* the reaction NbI5* + H* → NbI4* + HI* on Si-terminated NbSi2(10-12): rev-vdW-DF2 (remark: further bonds break past the saddle) Nb-I distance in the transition state (breaking bond) 3.67 Å, I-H distance in the transition state (forming bond) 1.71 Å, magnitude of the transition state's imaginary frequency (rigid slab) 45 cm-1, net Bader charge on the adsorbate in the transition state -0.49 e, zero-point correction to the forward barrier -0.06 eV